Zn3Tm (space group Pnma) | r2SCAN, at 300 K with vibrations | mean atomic volume at T = 300 K (r²SCAN, lattice vibrations included) 17.63 Å3/atom
B2 IrSc | DFT (PBEsol) | logarithmic average phonon frequency ω_log 13.6 meV | λ⟨ω²⟩ 20 meV²